Calculations on the Mo(η3-C3H5)Cp(CO)2/purge/H2/purge sequence for thermal ALD of Mo on Mo(321) (doses: 10 Pa for 2 s then 100 Pa for 10 s, with 5 s purges) with a mean-field microkinetic model on rev-vdW-DF2 (worse than guessing on published processes) (remark: this model missed its lab check; every site acts as a step edge in the model; the precursor already loosens a ligand as it lands; the model has no sink for the precursor's carbon, so any that stays limits growth; saturation is unsure, as dense layers rebuild the surface; no growth of Mo, with solid C favoured; that may be false, as this functional puts deposition too far uphill) yield a net Mo atom uptake per ALD cycle at 200 °C of 0.0063 atoms/nm², a net Mo atom uptake per ALD cycle at 300 °C of 0.010 atoms/nm² and a net Mo atom uptake per ALD cycle at 400 °C of 0.050 atoms/nm².